Computed values

crystal	system	method	remark	calculated Eg(doped) − Eg(undoped), taken between host-like band edges [eV]
anatase TiO2 (I41/amd) with Ce on 3.12% of the Ti sites (9.1×10²⁰ cm⁻³)	periodic array of neutral dopants, at the undoped r2SCAN lattice, no spin-orbit coupling	DFT-r2SCAN	the same calculation in HSE06 missed its lab check	0.048